Calculated properties

A (11-20)-oriented surface of scandium indium sulfide ScInS2 [R-3m, No. 166] (film thickness 7.4 Å) was studied in LDA (VWN) (remark: doubtful: it includes the strain energy of another functional's geometry), where its specific surface energy equals 0.7 J m⁻².
A (11-20)-oriented surface of HfCuZn intermetallic [P-6m2, No. 187] (film thickness 8.6 Å) was studied in HSE06 hybrid DFT (remark: doubtful: it includes the strain energy of another functional's geometry), where its specific surface energy equals 1.8 J m⁻².
Within DFT (PBEsol), the (010) surface of Ru3CoNi2 [Cm] (6.5 Å film) is found to have a specific surface energy of 3.1 J m⁻².
Within r2SCAN meta-GGA, a (010)-oriented surface of IrB (iridium monoboride) [Pnma, No. 62] (film thickness 7.6 Å) (remark: doubtful: it includes the strain energy of another functional's geometry) is found to have a specific surface energy of 2.2 J m⁻².
A (10-10)-oriented surface of lanthanum indium antimonide La6In2Sb [P-62m, No. 189] (film thickness 22.6 Å) was studied in r2SCAN meta-GGA, where its specific surface energy equals 0.9 J m⁻².
The (010) surface of PdNiSn [P21/m] (9.4 Å film) was studied in r2SCAN meta-GGA, where its specific surface energy equals 1.4 J m⁻².
AlHSiSr(11-20) [P3m1, No. 156] (film thickness 16.8 Å) was studied in r2SCAN meta-GGA, where its specific surface energy equals 1.0 J m⁻².
A (100)-oriented surface of PdGa3 intermetallic [Cmcm, No. 63] (film thickness 8.5 Å) was studied in HSE06 hybrid DFT (remark: doubtful: it includes the strain energy of another functional's geometry), where its specific surface energy equals 0.9 J m⁻².
Within HSE06 hybrid DFT, a (101)-oriented surface of Ga6Sn intermetallic [P4/nbm, No. 125] (film thickness 9.4 Å) (remark: doubtful: it includes the strain energy of another functional's geometry) is found to have a specific surface energy of 0.5 J m⁻².
Within DFT (PBEsol), BrHOSr(11-20) [P63mc, No. 186] (film thickness 4.1 Å) is found to have a specific surface energy of 0.4 J m⁻².
Within PET-MAD-S 1.6 (machine-learned potential), a (100)-oriented surface of hafnium tantalum germanide HfTa2Ge2 [P4/mbm, No. 127] (film thickness 6.9 Å) is found to have a specific surface energy of 2.3 J m⁻².
A (10-10)-oriented surface of Cr2Al intermetallic [P-3m1, No. 164] (film thickness 14.1 Å) was studied in HISS (remark: doubtful: it includes the strain energy of another functional's geometry), where its specific surface energy equals 3.8 J m⁻².
Within DFT-LDA, C3O2Zr6(110) [C2/m, No. 12] (film thickness 14.1 Å) (remark: doubtful: it includes the strain energy of another functional's geometry) is found to have a specific surface energy of 2.9 J m⁻².
The (001) surface of Mg2YGa4 [C2/c] (8.6 Å film) was studied in HSE06 hybrid DFT (remark: doubtful: it includes the strain energy of another functional's geometry), where its specific surface energy equals 0.9 J m⁻².
Within PET-OMat-S (machine-learned potential), a (101)-oriented surface of Sc4NbCo5 intermetallic [P4/mmm, No. 123] (film thickness 12.1 Å) is found to have a specific surface energy of 2.0 J m⁻².
Within DFT (PBEsol), a (111)-oriented surface of hafnium cobalt boride Hf2Co6B [Fm-3m, No. 225] (film thickness 17.2 Å) is found to have a specific surface energy of 2.8 J m⁻².
Within PET-OMat-S (machine-learned potential), a (100)-oriented surface of samarium titanium germanide SmTiGe [I4/mmm, No. 139] (film thickness 6.0 Å) is found to have a specific surface energy of 1.3 J m⁻².
Within DFT-LDA, a (0001)-oriented surface of Nb4V2Mo3 intermetallic [P-3m1, No. 164] (film thickness 16.3 Å) (remark: doubtful: it includes the strain energy of another functional's geometry) is found to have a specific surface energy of 3.4 J m⁻².
The (110) surface of Cu2HgSiS2Se2 [Fmm2] (13.9 Å film) was studied in r2SCAN meta-GGA, where its specific surface energy equals 0.5 J m⁻².
Within HSE06 hybrid DFT, a (001)-oriented surface of PtAu4Ag4 intermetallic [I4/mmm, No. 139] (film thickness 4.1 Å) (remark: doubtful: it includes the strain energy of another functional's geometry) is found to have a specific surface energy of 1.0 J m⁻².
Within r2SCAN meta-GGA, the (110) surface of ZrPtZn2 [F-43m] (4.5 Å film) is found to have a specific surface energy of 1.5 J m⁻².
ReB2-type ruthenium diboride(10-10) (film thickness 10.0 Å) was studied in WC (remark: doubtful: it includes the strain energy of another functional's geometry), where its specific surface energy equals 2.7 J m⁻².
Within SevenNet-l3i5 (machine-learned potential), a (010)-oriented surface of TiCu2 intermetallic [Cmcm, No. 63] (film thickness 11.3 Å) is found to have a specific surface energy of 1.4 J m⁻².
CN3Ti2Zr2(11-20) [R3m, No. 160] (film thickness 6.3 Å) was studied in DFT (PBEsol), where its specific surface energy equals 3.0 J m⁻².